compound  symmetry  case  theory  remark  result
RbPtF6  R-3m  -  HSE12  doubtful: the cell's symmetry or starting geometry may have kept it from a lower structure  near-Fermi-level density of states (DOS, window half-width ≈ 0.2 eV) 0.745 states/eV per atom
Mo3Ag  P2/m  -  HSE06  without LO-TO splitting  highest phonon wavenumber at q = 0 (without LO–TO splitting) 245 cm-1
Cd2HgSeTe2  Cm  -  Stillinger-Weber (force field)  without LO-TO splitting  highest phonon wavenumber at q = 0 (without LO–TO splitting) 233 cm-1
BaSeSO6  R3  +1.6% biaxial strain in the (0001) plane, other dimensions held  HSE06+BSE  -  E_b (lowest direct exciton) 2.881 eV; energy of the first bright exciton 3.556 eV; index of refraction at 589 nm (excitons included) 1.649
KTlH2I4  I422  -  LDA  -  E_form -0.82 eV per atom
InGaBSb3  Cc  -  r2SCAN  -  calculated density 5.868 g/cm3; average nearest-neighbor distance 2.445 Å; a 7.266 Å; b lattice parameter 12.79 Å; unit cell dimension c 7.158 Å; conventional unit-cell parameter β 107.5 degrees
CdPtNiPb  F-43m  -  PBEsol+DMFT  -  largest paramagnetic-state d-shell local moment at long times 0.127 μB; largest instantaneous d-shell magnetic moment 0.911 μB; quasiparticle mass enhancement factor m*/m_b 1.323
IrSi2  Fm-3m  -  vdW-DF2  -  atomic volume 16.9 A^3/atom
GeSi5C2  Amm2  under an applied pressure of 3 GPa  GFN1-xTB (tight binding)  -  frequency of the lowest Γ-point optical mode (negative values denote imaginary frequencies) 56.47 cm-1
NaInSe2  R3m  -  r2SCAN-L  -  E_form -0.94 eV per atom
Cd5Hg2S6Se  Imm2  +1% strain applied along the [100] axis  HSE06  -  a 4.238 Å; b lattice parameter 4.198 Å; unit cell dimension c 41.20 Å; calculated density 5.595 g/cm3; average nearest-neighbor distance 2.564 Å; shortest Se nearest-neighbour distance 2.641 Å
Zr3BN  R-3  on the lattice of Zr3CN  r2SCAN  -  ab-plane electron-phonon resistivity at room temperature 93.14 μΩ·cm; phonon-induced electrical resistivity in the c direction at room temperature 105.4 μΩ·cm; λ_e-ph 0.741; electron mean free path at room temperature 2.078 nm
Na2YBiSe4  P2/m  -  r2SCAN  -  E_form -1.43 eV per atom
trirutile ZnTa2O6  -  [001] axis strained by +3%, remaining dimensions unchanged  PBEsol  -  frequency of the lowest Γ-point optical mode (negative values denote imaginary frequencies) 23.99 cm-1; average electronic part of the relative permittivity 5.701; long-wavelength refractive index n_∞ averaged over polarisation directions 2.388; optical birefringence (extraordinary minus ordinary) 0.088
ZrNbTiN3  P-3m1  -  SevenNet-l3i5 (machine-learned potential)  -  incompressibility 270 GPa
Tl4InBr3I2  C2/m  -  r2SCAN  -  highest Γ-point phonon frequency of the simulation cell 92.82 cm-1; excess enthalpy over a mechanical mixture of C2/m Tl5Br3I2 and C2/m In5Br3I2 1.318 meV per atom
NbPd2  Immm  -1% isotropic strain within the (100) plane  HSE06  -  near-Fermi-level density of states (DOS, window half-width ≈ 0.2 eV) 0.469 states/eV per atom; average v_F 6.690 10⁵ m/s; E_strain 2.874 meV per atom; average in-plane stress (σ_xx + σ_yy)/2 (tensile > 0) -3.222 GPa
Sc4AsTe3  Cmmm  -  PBEsol  without LO-TO splitting  highest phonon wavenumber at q = 0 (without LO–TO splitting) 253 cm-1
Rb5NaC2O6F2  Pm  -  HSE06  -  E_form -1.99 eV per atom
CaMgSn  P4/nmm  -  r2SCAN  -  incompressibility 43 GPa
In3Al2As3P2  Cm  -  r2SCAN  -  direction-averaged hole mass m_h (harmonic mean) 0.201 m0; highest Γ-point phonon frequency of the simulation cell 416.4 cm-1
MnFe2Co3  P4/mmm  -  HSE06  -  transverse acoustic velocity v_T in polycrystalline form 3.816 km s⁻¹; Θ_D (elastic) 547.2 K
WRu3In2  P4/mmm  -  LAK  -  theoretical band gap 0.00 eV
ZnGa2PbN4  Pmm2  -  LDA  -  atomic volume 12.5 A^3/atom